Computed values

NbWTe₂Se₂, freestanding sheet
functional: PBEsol
mixing energy relative to isostructural NbWSe₄ and NbWTe₄ sheets: 2.012 meV per atom

Nb₂W₂Te₃Se₅, freestanding sheet
functional: MACE-MPA-0 (machine-learned potential)
mixing energy relative to isostructural NbWSe₄ and NbWTe₄ sheets: 1.268 meV per atom

NbWTe₃Se, freestanding sheet
functional: r²SCAN
remark: doubtful: it includes the strain energy of another functional's geometry
mixing energy relative to isostructural NbWSe₄ and NbWTe₄ sheets: 22.97 meV per atom